Computed values

formula & space group & system & functional & remark & result & measured \\
\hline
RbWF6 & R-3 & on the lattice of RbCrF6 & r²SCAN & doubtful: the cells may be in different spin or electronic states, so their differences needn't come from the stated change & average DOS within approximately ±0.2 eV of the Fermi level 1.895 states/eV per atom & - \\
ordered GaP0.8Sb0.2 & No. 119 & - & AM05 & - & average volume per atom 22 Å^3/atom & - \\
ZrMoN2 & P312 & - & r²SCAN-L & - & average volume per atom 11 Å^3/atom & - \\
Ga2AsSb & Cm & +3% uniaxial strain along [100], other dimensions held & CAM-B3LYP & - & theoretical Eg (direct) 2.767 eV & unstrained GaAs0.5Sb0.5 (alloy, F-43m): band gap = 0.81 eV \\
Ge3SeS5 & R3 & - & rVV10 & doubtful: the gap is so narrow that the bands may be inverted & electron band mass 0.31 m0 & - \\
YTeF & No. 63 & - & GGA-PBEsol & - & total (electronic + ionic) dielectric constant 15 & - \\
TiGe & Pnma & - & GGA-PBEsol & - & average DOS within approximately ±0.2 eV of the Fermi level 0.300 states/eV per atom & - \\
SrPtGe3 & I4mm & on the lattice of SrNiGe3 & vdW-DF3-opt2 & - & average DOS within approximately ±0.2 eV of the Fermi level 0.308 states/eV per atom & - \\